DFT results

According to PBE0-D3(BJ), the gas-phase reaction ZnH(OSiMe3) → ZnH + OSiMe3 has a length of the Zn-O bond to the dissociating ligand before dissociation of 1.748 Å, a total WMBO to the leaving ligand of 0.35, a k_rel (relaxed force constant) of the bond undergoing dissociation of 369 N/m, a Bader fragment charge of the leaving ligand before dissociation of -0.66 e and a vertical bond dissociation energy, electronic energy only of 450 kJ/mol.

At the PBE0-D3(BJ) level, the gas-phase reaction ZnCl(OEt) → ZnCl + OEt shows a length of the Zn-O bond to the dissociating ligand before dissociation of 1.756 Å, a total WMBO to the leaving ligand of 0.47, a k_rel (relaxed force constant) of the bond undergoing dissociation of 358 N/m, a Bader fragment charge of the leaving ligand before dissociation of -0.59 e and a vertical bond dissociation energy, electronic energy only of 342 kJ/mol.